When hexagonal Co3Rh [P-6m2] (-1% [0001] uniaxial strain) is calculated with GGA-PBEsol, the net spin moment is 1.4 μB per atom.

We ran r2SCAN+rVV10 on trigonal NiRhPt [P3m1] and found that its net spin moment is 0.7 μB per atom.